First-principles data

- alpha-Li3BO3: r²SCAN electron Fröhlich coupling constant 2.66, conduction-band polaron binding energy 239 meV, polaron mass for electrons 1.2 mₑ, valence-band Fröhlich constant 7.40, average LO phonon energy 86 meV
- Ba2ZnTeO6 [No. 225]: r²SCAN electron Fröhlich coupling constant 1.41, conduction-band polaron binding energy 79 meV, polaron mass for electrons 0.31 mₑ, valence-band Fröhlich constant 4.05, binding energy of the hole polaron 236 meV, polaron effective mass mp* (holes) 5.8 mₑ